Calculated properties

2H-Si0.5Ge0.5 was studied in GGA-PBEsol (remark: doubtful: it includes the strain energy of another functional's geometry), where its energy difference ΔE with respect to the R-3m phase equals 15.94 meV atom⁻¹. WS2 [Pa-3, #205] was studied in PET-MAD-S 1.6 (machine-learned potential) (remark: doubtful: it includes the strain energy of another functional's geometry), where its energy difference ΔE with respect to the R-3m phase equals 301.9 meV atom⁻¹.